Compound  Symmetry  Case  Theory  Remark  Result
orthorhombic Ge2MoSi4Ti2  C222, no. 21  (001) slab, 19.6-Å-thick slab  mBEEF  doubtful: it includes the strain energy of another functional's geometry  E_surf 2.09 J/m²
cubic GeMn2Ta  Fm-3m, no. 225  (110) slab, 6.2-Å-thick slab  r²SCAN  -  work function Φ 4.41 eV
hexagonal AuBaSb  P63/mmc, no. 194  Rb dopant on a Ba site (RbBa), site fraction 1/8  WC  -  calculated ε(lowest unoccupied) − ε(highest occupied) 0.000 eV
hexagonal InPd6Sb  P-6m2, no. 187  Zn dopant on an In site (ZnIn), site fraction 1/6  r²SCAN  -  near-Fermi-level density of states (DOS, window half-width ≈ 0.4 eV) 0.425 states/eV per atom